First-principles data

According to PET-MAD (a learned potential, unrelaxed), the boron dopant replacing silicon at film site 1, next to 1 Ti and 3 Si atoms, in sample 10 of an amorphous Ti0.50Si0.50 contact to silicon has a segregation energy from the bulk of -0.0297 eV.